DFT results

PBEsol gives LuCoC2 [Amm2] (r2SCAN structure, axes a < b < c) an average carrier speed at the Fermi level of 2.90 ×10⁵ m/s.